First-principles data

r²SCAN predicts that sodium niobate (NaNbO$_{3}$) [No. 155] has a magnetic moment of 0.00 μB/atom.
GGA-PBE gives LiSmO$_{2}$ [No. 62] (remark: 4f moments left out) a magnetic moment of 0.00 μB/atom.
GGA-PBE gives potassium tetrathiovanadate (K$_{3}$VS$_{4}$) [No. 36] a magnetic moment of 0.00 μB/atom.
GGA-PBE gives VMnFeSi [No. 129] a magnetic moment of 0.00 μB/atom.